Calculated properties

Q: What does r2SCAN give for V at the Σ3 (111)[1-10] symmetric tilt grain boundary in fcc Cu (substituting for Cu 2.1 Å from the boundary plane, one solute atom per 0.66 nm²) (remark: this method missed its lab check)?
A: The segregation energy from a substitutional site in bulk Cu (negative if bound) is 0.02 eV.

Q: What does PBEsol give for Hf at the coincidence interface of Cu(111) with Ti-terminated TiN(111) (one solute atom per 0.66 nm², matched at 4:3 surface cells, rotated by 30°, TiN strained by -2.4% and -2.4%) (remark: not checked against measurements; an idealized interface, with no sites tried inside the TiN)?
A: The segregation energy from a substitutional site in bulk Cu (negative if bound) (most stable site) is -0.01 eV.